Calculated properties

r2SCAN+rVV10 run on α-cristobalite SiO2(101) with a single-silanol density of 4.9 nm⁻², reaction O-GaMe2* + H → O-GaMe(CH2)* + H2 (hydrogen abstraction by a radical; following O-H* + GaMe3 → O-GaMe2* + CH4; the grafted Ga is bonded to one O and one OH of the surface), slab area 1.63 nm² per cell (remark: charges from the smooth valence density) finished: net charge on the reacting C atom from Bader analysis of the transition state = -0.44 e
scalar-relativistic r2SCAN run on isolated neutral Xe–Pt diatomic system, lowest electronic state found, head-on collision, vs. center-of-mass energy (remark: not checked against measurements; lacks spin-orbit coupling, which matters here) finished: r_min at 1 eV = 2.075 Å, r_min at 3 eV = 1.955 Å, r_min at 10 eV = 1.762 Å, r_min at 30 eV = 1.540 Å, r_min at 100 eV = 1.274 Å
PW6B95-D3(BJ)//ωB97X-D3(BJ) run on the gas-phase ligand exchange Ti(CH3)Cl3 + BH3 → TiHCl3 + BH2CH3 (remark: not checked against measurements; the saddle lies below the separated products; part of the path wasn't followed, so the barrier may be higher) finished: ΔH‡ (298 K, singlet, vs. separated reactants) = -0.6 kJ mol⁻¹
ωB97M-V/SMD//B3LYP-D4 with 12 explicit outer waters run on aqueous [NbOF5]²⁻, octahedral, singlet finished: total IAO charge on the outer water molecules = -0.39 e
hybrid DFT (HSE06) run on wurtzite ZnO:Ge with 4.17% cation-site substitution and 4.17% of cation sites vacant for charge compensation, 0 GPa, Zn44Ge2O48 quasirandom supercell, single configuration (remark: not checked against measurements) finished: static dielectric constant in the c-plane, strain-clamped = 8.29, ε_33^S (static) = 9.96
r2SCAN-D4/SMD//B3LYP-D4 run on aqueous oxidation of the Si-H bond of SiH(SiH3)2-H (a cluster model of silicon) by H2O2 with NH3, 3 further explicit waters, etchant at 1 mol/L, its parts already together, an alternative to the lowest path found, one-step oxidation (remark: this method missed its lab check) finished: largest free energy barrier at 25 °C measured from the reactants or any preceding minimum = 65.2 kJ mol⁻¹
DFT (r2SCAN) run on underdense amorphous InGaZnO4 of density 5.24 g/cm³, Ga atom (bonded to 4 O; 3.78 Å from the defect) at an O vacancy holding one H (charge -1; as H on metal; the missing O was bonded to 1 In, 2 Ga and 1 Zn; nearest metals Zn at 1.6 Å, In at 2.0 Å, Ga at 2.3 Å, In at 3.2 Å and Ga at 3.4 Å) (remark: not checked against measurements; a learned potential made the glass; it may ionize in a larger cell; metals trap two of the electrons, and in HSE06 such forms are almost never as stable as charge +1; without the cell's charged background, about 0.2 eV higher per unit of positive charge; with the core hole its sign may differ) finished: initial-state contribution to the Ga 1s binding energy shift from the average over Ga atoms in the defect-free film = -0.03 eV, change in the atom's initial-state Ga 1s binding energy on introducing the defect = -0.01 eV
optB88-vdW//rev-vdW-DF2 run on niobium phosphide [#109] (remark: not checked against measurements) finished: enthalpy of formation at 298 K from solid Nb and black phosphorus (harmonic approximation) = -1.002 eV/atom
hybrid DFT (HSE06) run on a-HfO2-coated a-SiO2, Si atom (bonded to 4 O at 1.58 to 1.71 Å; 2.3 Å from the defect's centre; 0.9 Å into the amorphous SiO2 from the interface) at interstitial H (charge +1; 1.7 Å into the amorphous SiO2 from the interface) in a stack (remark: one small model of the interface) finished: ground-state IAO charge of Si = 1.79 e
DLPNO-CCSD(T)/CBS//B3LYP-D4 plus ωB97M-V/SMD solvation run on Si(NH2)3–NHCH3 + H2O (aqueous Si–N cleavage, SiCN cluster model), model with 3 extra explicit waters, reacting associatively in pure water (remark: this method missed its lab check; ωB97M-V's Si-N barriers are far below those from measured etch rates) finished: largest free energy barrier at 25 °C measured from the reactants or any preceding minimum = 70.5 kJ mol⁻¹, log10 of the Eyring rate constant per bond (s⁻¹) in pure water at 25 °C = 0.4
r2SCAN+rVV10//rev-vdW-DF2 run on CH2NH* → CH2N* + H* on Rh(111) (remark: the same calculation in rev-vdW-DF2 missed its lab check; the slab's lower magnetic state isn't used) finished: intrinsic activation energy of the surface step, from the adsorbed reactant = 1.00 eV, TS energy vs. gas-phase reactant = -0.95 eV
HSE06 on r2SCAN geometries run on amorphous In-Ga-Zn oxide (In:Ga:Zn = 1:3:6), O atom (bonded to 1 In and 3 Zn; 3.11 Å from the defect) at an O vacancy holding one H (charge +1; as H on metal; the missing O was bonded to 1 Ga and 3 Zn; nearest metals Zn at 1.8 Å, Zn at 1.9 Å, Zn at 2.3 Å, Ga at 2.8 Å and Zn at 3.3 Å) (remark: such values missed their lab check; a learned potential made the glass) finished: ¹⁷O QCC (C_Q) = -2.94 MHz